DFT results

GGA-PBE run on monoclinic La₂NiSnO₆ (P2₁/c), (010) slab, 8.7 Å slab finished: valence band maximum below the vacuum level = 4.80 eV
PBE+D3(BJ) run on trigonal ordered Mg₀.₅Cd₀.₂₅Zn₀.₂₅O (P3m1) finished: hole conductivity effective mass (directional harmonic mean) = 1.116 m_e